Calculated properties

transition-state theory on ωB97M-V//r2SCAN+rVV10 gives the reaction O-[C3H9Si]* + InMe3 → O-InMe2* + [C3H9Si]Me (InMe3 = trimethylindium) at a full inhibitor layer of (dimethylamino)trimethylsilane (bound by SiMe3(NMe2) + H* → SiC3H9* + C2H7N; 2.5 per nm²), less one molecule per cell, on a-HfO2 slab with 6.7 surface OH per nm² (cell footprint 1.19 nm², gas pressure set to 10 Pa) (remark: not checked against measurements; one patch of a glass that a learned potential made; with estimated vibrations) a log10 of the net rate per site in s⁻¹ at 150 °C, ignoring competing reactions of -18.0, a log10 of the net rate per site in s⁻¹ at 250 °C, ignoring competing reactions of -14.9 and a log10 of the net rate per site in s⁻¹ at 350 °C, ignoring competing reactions of -12.9.